Crystal  Symmetry  Functional  Result  experimental value
MnTi15C13  R3m  DFT-PBEsol  mass per unit volume 4.93 g cm⁻³; energy relative to competing phases 55 meV per atom; DOS at EF 0.43 per eV per atom  -
Mn5Sc2  P1  DFT (r2SCAN)  mass per unit volume 5.11 g cm⁻³; energy relative to competing phases 12 meV per atom; cohesive energy Ec 3.57 eV/atom; DOS at EF 0.69 per eV per atom  -
ReN  P-3m1  DFT (r2SCAN)  mass per unit volume 16.34 g cm⁻³; energy relative to competing phases 177 meV per atom; cohesive energy Ec 6.06 eV/atom; DOS at EF 0.39 per eV per atom  -
NiRuO3(OH)  Pm  r²SCAN+U  mass per unit volume 5.84 g cm⁻³; energy relative to competing phases 11 meV per atom; DOS at EF 0.04 per eV per atom  -
Mn2SiO4  R-3  r²SCAN+U  mass per unit volume 3.52 g cm⁻³; energy relative to competing phases 9 meV per atom  Mn2SiO4 (olivine, Pnma): density 4.128 g/cm³ (298 K, X-ray)
Os2Si3  P-4c2  DFT (r2SCAN)  mass per unit volume 11.01 g cm⁻³; cohesive energy Ec 6.46 eV/atom  Os2Si3 (orthorhombic Ru2Ge3 type, Pbcn): density 11.15 g/cm³ (X-ray density)
MnTi2Sc  Immm  DFT (r2SCAN)  mass per unit volume 4.44 g cm⁻³; energy relative to competing phases 103 meV per atom; cohesive energy Ec 4.12 eV/atom; DOS at EF 1.08 per eV per atom  -
Sn2OBr2·H2O  P4_2  r²SCAN+rVV10  mass per unit volume 4.42 g cm⁻³; energy relative to competing phases 79 meV per atom; cohesive energy Ec 3.54 eV/atom  -